Q: What does ωB97X-D3(BJ) give for an intermediate of the gas-phase ligand exchange WF6 + BCl3 → WClF5 + BCl2F (singlet, with both the old and the new bonds)?
A: The B-F internuclear distance for the bond formed in going from reactants to products is 1.48 Å and the MBO(B–F) for the bond formed during the reaction is 0.74.

Q: What does RPBE give for a 5-atom bismuth cluster on oxygen-covered Ru(0001) (1/4 monolayer, hcp hollows, 2×2) (unreacted with the surface) (remark: the same calculation in r2SCAN+rVV10 missed its lab check; a larger cell may hold a lower, longer shape)?
A: The energy of the heaped or upright form less the flat-lying form is 1.07 eV.

Task: estimate the GGA-PBEsol result for Ir_5/α-cristobalite SiO2(101), Cl coverage 4.9 per nm² (lowest form found, unreacted with the surface) (remark: the same calculation in r2SCAN+rVV10 missed its lab check; may include a change of the surface itself; rests on an intact structure that is metastable against reacting with the surface).
Answer: cluster binding energy per atom vs. separated adatoms on the surface (positive = bound) 2.62 eV, detachment energy of one atom to an isolated adatom 4.43 eV, ΔE per atom relative to bulk metal 3.45 eV and binding energy per atom relative to free atoms (positive = bound) 4.92 eV

Q: What does r2SCAN+SOC + Boltzmann transport with a constant relaxation time give for SrPd2Si2 in No. 139 (r2SCAN structure) (remark: the same calculation in r2SCAN missed its lab check on Hall coefficients for a constant mean free path; a component's sign depends on the scattering that is assumed)?
A: The ordinary Hall coefficient R_0 at 295 K in a weak field parallel to a (negative for electron-like carriers) is 1.14 ×10⁻¹⁰ m³/C, the weak-field ordinary Hall constant at 295 K for a c-axis field (positive if hole-like) is -0.571 ×10⁻¹⁰ m³/C and the direction-averaged ordinary low-field Hall coefficient R_H at 295 K (negative for electrons) is 0.569 ×10⁻¹⁰ m³/C.

Q: What does CCSD(T)//ωB97X-D3(BJ) give for NiOCl → NiCl + O (gas phase) (remark: not checked against measurements; some of this molecule's thresholds have a large triples correction)?
A: The BDE at 0 K is 3.83 eV.

Q: What does HSE give for wurtzite ZnO with Li on 8.33% of the cation sites and Sc on 8.33% of the cation sites (stress-free, one quasi-random Zn40Li4Sc4O48 cell) (remark: not checked against measurements)?
A: The static relative permittivity ε_r normal to c at constant strain is 8.29 and the static dielectric constant along c at fixed strain is 10.49.

Q: What does HSE give for an O vacancy near the interface of amorphous SiO2 on amorphous InGaZnO4 (0.1 Å into the amorphous SiO2 from interface 2, at a site bonded to 2 In + 1 Si, Fermi level at the VBM of amorphous InGaZnO4, against O2 molecules) (remark: one site in one model; not checked against measurements)?
A: The formation energy for a defect charge of +1 is 3.36 eV and the formation energy for a defect charge of 0 is 4.68 eV.

Task: estimate the HSE result for LiB in No. 194 (remark: not checked against measurements; the lattice has imaginary phonons at 295 K in one or more functionals).
Answer: ρλ along the a axis at constant λ 61.1 ×10⁻¹⁶ Ω m², ρ₀λ product along c (constant mean free path approximation) 7.60 ×10⁻¹⁶ Ω m² and (ρ₀λ)_avg, average over transport directions, constant mean free path 18.3 ×10⁻¹⁶ Ω m²

Q: What does HSE06 on r2SCAN geometries give for an O atom (bonded to 2 In and 1 Ga; 3.01 Å from the defect) at an O vacancy holding two H (charge 0; as two H on metals; the missing O was bonded to 2 In, 1 Ga and 1 Zn; nearest metals Ga at 1.8 Å, In at 2.2 Å, In at 2.3 Å, Zn at 2.3 Å and In at 3.6 Å) in a-InGaZnO4 model prepared by cooling at 270 K/ps (remark: such values missed their lab check; a learned potential made the glass)?
A: The ¹⁷O quadrupolar coupling constant C_Q is 5.03 MHz.

Q: What does LDA give for perovskite-phase BaTiO3 with Sn occupying 4 of the Ti sites in 8 formula units (one quasi-random cell, stress-free, space group Cc, pseudocubic axes a ≤ b ≤ c) (remark: not checked against measurements)?
A: The lattice parameter along the a axis is 4.016 Å, the lattice constant b is 4.022 Å, the c is 4.022 Å, the volume per formula unit is 64.96 Å^3 and the average cation–anion–cation bond angle between linked octahedra is 176.8 deg.

Q: What does one-shot HSE06 on r2SCAN+rVV10 orbitals and geometries give for free-standing Al2O3(100) (θ parent phase, C2/m, thickness of 3 cation layers) (indexed on a 11.8 × 2.9 × 5.6 Å cell, bare) (remark: not checked against measurements; the k-mesh can miss a band edge)?
A: The ionisation potential referenced to the higher of the two faces' vacuum levels is 9.37 eV, the ionization potential (IP) at the face with the lower vacuum level is 6.73 eV, the electron affinity of the surface with the higher vacuum level is 4.50 eV, the electron affinity E_ea of the termination with the lower vacuum energy is 1.85 eV and the calculated energy band gap (counting any surface states) is 4.9 eV.

Task: estimate the LAK on r2SCAN geometries result for a Zn atom (bonded to 4 O; 3.69 Å from the defect) at an O vacancy (charge +2; the missing O was bonded to 1 In, 2 Ga and 1 Zn; nearest metals Zn at 2.3 Å, In at 2.6 Å, Ga at 2.8 Å, Ga at 2.9 Å and Ga at 3.1 Å) in amorphous mixed oxide of indium, gallium and zinc in the atomic proportions 1:3:6 (remark: such values missed their lab check; a learned potential made the glass).
Answer: nuclear quadrupole coupling constant C_Q of ⁶⁷Zn 12.3 MHz

Q: What does LAK give for Ca3Ni7B2 in No. 166 (r2SCAN structure)?
A: The average Fermi velocity is 3.69 ×10⁵ m/s.

Task: estimate the PBE0-D3(BJ)/SMD//B3LYP-D4 result for the combined attack of HF and H3O⁺ in aqueous solution that cleaves the Si–N bond at a Si(OH)-NH vertex of the Si4(NH)6 cage (silicon nitride cluster model, H on the other vertices) (3 further explicit waters, etchant at 1 mol/L, its parts already together, direct path with no adduct) (remark: this method missed its lab check; the change with temperature is unreliable; ωB97M-V's Si-N barriers are far below those from measured etch rates).
Answer: per-bond log10 TST rate (rate in s⁻¹) for 1 M preassociated etchant at T = 80 °C 9.5

Task: estimate the PBEsol + Boltzmann transport with a constant mean free path result for NiAs2 in No. 61 (r2SCAN structure, axes a < b < c) (remark: the same calculation in r2SCAN missed its lab check; a component's sign depends on the scattering that is assumed).
Answer: ordinary Hall coefficient R_0 at 295 K in a weak field parallel to a (negative for electron-like carriers) -7.28 ×10⁻¹⁰ m³/C, ordinary R_H (B ∥ b, B → 0, 295 K) 0.101 ×10⁻¹⁰ m³/C, weak-field ordinary Hall constant at 295 K for a c-axis field (positive if hole-like) -8.86 ×10⁻¹⁰ m³/C and direction-averaged ordinary low-field Hall coefficient R_H at 295 K (negative for electrons) -5.35 ×10⁻¹⁰ m³/C

Task: estimate the DD-RSH-CAM result for a Ru_{i} center in alpha-AlF3 in No. 167 (remark: a lower state may be missing; the carriers may be the host's own; a charge may not be stable; the guest may have taken a host atom's site; a further charge may be stable; this method missed its lab check).
Answer: most positive stable charge 5 e

Task: estimate the r²SCAN result for an O atom (bonded to 2 Ga and 1 Zn; to 2 Ga and 2 Zn without the defect; 2.68 Å from the defect) at interstitial H (charge -1; as H on metal; nearest metals Ga at 1.6 Å, Zn at 2.0 Å, Ga at 2.6 Å, Ga at 2.9 Å and Ga at 3.0 Å) in amorphous mixed oxide of indium, gallium and zinc in the atomic proportions 1:3:2 (remark: not checked against measurements; a learned potential made the glass; usually not the lowest form at this charge; without the cell's charged background, about 0.2 eV higher per unit of positive charge; with the core hole its sign may differ).
Answer: initial-state ΔBE(O 1s) vs. the O mean in the defect-free film 0.27 eV and initial-state ΔBE(O 1s) vs. the same atom without the defect 0.22 eV

Task: estimate the ωB97M-V/SMD//B3LYP-D4 result for the aqueous-phase germanium–silicon bond oxidation of GeH2(SiH3)-SiH3 (a model cluster for SiGe) with H2O2 as the oxidizing agent and H3O⁺ present (3 further explicit waters, etchant at 1 mol/L, its parts already together, one-step oxidation) (remark: this method missed its lab check; probably too high, as this functional overestimates saddles with a long O-O bond).
Answer: Gibbs energy of the transition state relative to the separated reactants (Ge-O forms, Si-O forms, Ge-Si breaks, O-O breaks and 2 H transfers, 25 °C) 143.8 kJ/mol

Task: estimate the r²SCAN result for Ru at the Σ17 (530)[001] symmetric tilt grain boundary in bcc Mo (one solute atom per 0.87 nm²) (remark: this method missed its lab check).
Answer: segregation energy at the most stable site, relative to a substitutional site in bulk Mo (negative = favorable segregation) -1.11 eV

Q: What does HSE06-D3//r2SCAN+rVV10 give for MeOH adsorbed on Si0.5Ge0.5(100)-(2×1), with one Cl on each dimer atom (coverage 0.82 per nm², intact) (remark: not checked against measurements; one random arrangement of the alloy)?
A: The adsorption energy E_ads (negative = exothermic) is -0.26 eV.

Q: What does LAK on r2SCAN geometries give for a Ga atom (neighbours O at 1.91, 1.92, 2.00 and 2.02 Å; nearest metal Ga at 2.87 Å; 1.79 Å from the defect) with the most spin in its sphere at an O vacancy (charge +1; the missing O was bonded to 2 Ga and 1 Zn; nearest metals Ga at 1.8 Å, Ga at 2.1 Å, Zn at 2.4 Å, Ga at 2.8 Å and Ga at 3.2 Å) in amorphous Ga-Zn-O with Ga:Zn = 5:1 (remark: a learned potential made the glass; this form is never the stable one in HSE06)?
A: The s contribution to the local spin moment in the PAW sphere is 0.125 electrons, the n_p↑ − n_p↓ within the atomic PAW sphere is 0.066 electrons and the d contribution to the atomic spin moment inside the PAW sphere is 0.004 electrons.

Task: estimate the HSE06 ΔSCF on r2SCAN+rVV10 geometries result for a Cl atom (in Cl3Si; bonded to Si) of reacted SiCl4 (split into Cl3Si (on Hf and O) and Cl (on Hf)) on hydroxylated monoclinic HfO2 (-111) facet with 2.3 terminal OH and 2.3 μ-OH groups per nm² (coverage 0.76 per nm²) (remark: not checked against measurements; other products may be lower).
Answer: Cl 2p3/2 XPS chemical shift referenced to the Cl atom bonded to Si in the free SiCl4 molecule -2.69 eV

Task: estimate the r2SCAN+rVV10//rev-vdW-DF2 result for CCF2(ads) → CCF(ads) + F(ads) on the Ir(111) surface (remark: the same calculation in rev-vdW-DF2 missed its lab check).
Answer: activation barrier relative to the adsorbed reactant 0.89 eV

Q: What does rev-vdW-DF2 give for NMe3 adsorbed on bare β-Mo2N(001) (coverage 0.69 per nm², intact) (remark: the surface is metastable, as it has a lower form)?
A: The shortest bond from adsorbate N to surface Mo is 2.38 Å.

Q: What does r2SCAN+rVV10 give for the reaction NH3(g) → N(surface) + 3/2 H2(g) on N-adsorbed Cu(110) (θ = 11.2 N/nm², initially adsorbate-free surface) (0.72 nm² cell) (remark: this method missed its lab check; a rebuilt layer, which a real surface needn't reach)?
A: The integral reaction energy at this coverage, averaged from zero coverage is 1.51 eV.

Task: estimate the HSE06 on r2SCAN geometries result for an O atom (bonded to 2 In and 2 Zn; 3.61 Å from the defect) at interstitial H (charge +1; as a hydroxyl; nearest metals Zn at 2.6 Å, In at 2.8 Å, Zn at 2.8 Å, In at 2.9 Å and Ga at 3.0 Å) in amorphous In-Ga-Zn oxide (In:Ga:Zn = 5:1:3) (remark: such values missed their lab check; a learned potential made the glass; includes a lasting rearrangement of the glass).
Answer: ¹⁷O quadrupolar coupling constant C_Q -2.86 MHz

Q: What does r²SCAN give for Pca2₁ Hf0.5Zr0.5O2 with 12.5% Yb on cation sites, compensated by vacancies on 3.12% of O sites (stress-free, one quasi-random Hf14Zr14Yb4O62 cell, uniform polarization reversal with oxygen crossing the cation planes, through Pbcm) (remark: not checked against measurements)?
A: The transition-state energy for polarization switching, relative to the initial polar state is 177.5 meV per formula unit, the total energy change on polarization reversal with the dopant configuration frozen is 18.4 meV per formula unit and the half the switched polarization along c is 70.9 μC/cm2.

Q: What does r²SCAN give for a Zn atom (bonded to 4 O; 3.52 Å from the defect) at an O vacancy (charge 0; the missing O was bonded to 4 Zn; nearest metals Zn at 1.5 Å, Zn at 1.7 Å, Zn at 2.0 Å, Zn at 2.1 Å and Zn at 2.8 Å) in amorphous Ga-Zn-O with Ga:Zn = 1:5 (remark: not checked against measurements; a learned potential made the glass; with the core hole its sign may differ)?
A: The initial-state ΔBE(Zn 1s) vs. the Zn mean in the defect-free film is -0.07 eV and the initial-state ΔBE(Zn 1s) vs. the same atom without the defect is 0.01 eV.

Task: estimate the rev-vdW-DF2 result for Ta(C2H5)I4_ads → Ta(C2H4)I4_ads + H_ads on aluminum-terminated Al3Ta(110) (remark: this method missed its lab check).
Answer: activation barrier relative to the adsorbed reactant 1.37 eV

Q: What does LAK + Boltzmann transport give for fluorite-structured CoSi2(100)-Si surface with 1 H adatom/cell (113 Å² surface cell) (remark: the same calculation in r2SCAN missed its lab check on pure metals; the bare face reconstructs in this cell)?
A: The drift-momentum loss fraction 1 − p on electron scattering (specular = 0) is 0.557, the surface-scattering contribution to the resistivity–thickness product per surface, thick-film limit is 9.06 μΩ cm nm, the diffuse electron scattering cross section per defect is -9.4 Å² and the rise in ρd above the clean-surface value, normalised to one defect per nm² is -1.53 μΩ cm nm.

Task: estimate the ωB97M-V//ωB97X-D3(BJ) result for the gas-phase dissociation GaH3(NMe3)⁻ (in loosely held pieces) → GaH2(NMe3) + H⁻ (remark: not checked against measurements; the ion is at best metastable; a dipole-bound anion wouldn't show in this basis).
Answer: energy change on dissociation at 0 K 2.17 eV

Task: estimate the rev-vdW-DF2 result for the elementary step *SiH3F → *SiH2F + *H on the Si/Ti-terminated (131) facet of TiSi2 (C54 structure, a < b < c) (remark: not checked against measurements).
Answer: ΔE_r (each adsorbed species calculated separately) -0.52 eV